DFT results

crystal	case	method	remark	¹⁷O quadrupolar coupling constant C_Q [MHz]
amorphous InGaZnO4 of low density (5.53 g/cm³)	O atom (bonded to 1 In, 2 Ga and 1 Zn; 3.76 Å from the defect) at an O vacancy holding one H (charge +1; as H on metal; the missing O was bonded to 1 Ga and 3 Zn; nearest metals Ga at 1.9 Å, Zn at 2.1 Å, Zn at 2.7 Å, Zn at 3.3 Å and Zn at 3.4 Å)	LAK on r2SCAN geometries	such values missed their lab check; a learned potential made the glass	-2.78